Computed values

At the PET-OMat-S (machine-learned potential) level, rhombohedral SrBiFeSnO6 (R3) (remark: not the ground state) shows a bulk modulus of 125 GPa.
According to PET-OMat-S (machine-learned potential), Co2Ni7 (P-31m) has a bulk modulus of 192 GPa.